First-principles data

Task: estimate the DD-PBE0 result for Fr2CdSe2 (space group Ibam, #72).
Answer: computed largest energy gap near the Fermi level 3.013 eV and computed electronic gap between occupied and empty levels 3.013 eV

Task: estimate the TASK result for a 2D sheet of Bi2Sb2S3Te3 (space group Pm, #6) (2L) (remark: doubtful).
Answer: E_vac − E_CBM 4.09 eV